C₁₃H₂₂N₂O (space group P1̄, #2)
functional: r2SCAN+rVV10
mean electron mass: 13.00 m_e

Cu₂TlCs₃Br₈ (space group P3̄m1, #164)
functional: r2SCAN+rVV10
mean electron mass: 0.52 m_e

PuCa₃N₄ (space group C2/m, #12)
functional: DFT (r2SCAN)
mean electron mass: 2.80 m_e

ZrTi2Pt4Sb4 (space group I-42m)
functional: DFT (r2SCAN)
mean electron mass: 0.98 m_e

V₃CaO₇ (space group Pnma, #62)
functional: r2SCAN+U
mean electron mass: 13.00 m_e

Li3TbDy2S6 (space group C2/m)
functional: DFT (r2SCAN)
mean electron mass: 0.47 m_e

ZnLi₆O₄ (space group P4₂/nmc, #137)
functional: DFT (r2SCAN)
mean electron mass: 0.62 m_e

C₁₁H₁₁F₃N₂O₃S (space group P1̄, #2)
functional: r2SCAN+rVV10
mean electron mass: 12.00 m_e

double perovskite WMgGdNaO₆
functional: DFT (r2SCAN)
mean electron mass: 3.30 m_e

In₃Tl₂RbF₁₂ (space group R3̄m, #166)
functional: DFT (r2SCAN)
mean electron mass: 0.71 m_e

UCuCl₆ (space group Cm, #8)
functional: r2SCAN+rVV10
mean electron mass: 34.00 m_e

BiAgFr₂F₆ (space group Fm3̄m, #225)
functional: DFT (r2SCAN)
mean electron mass: 0.80 m_e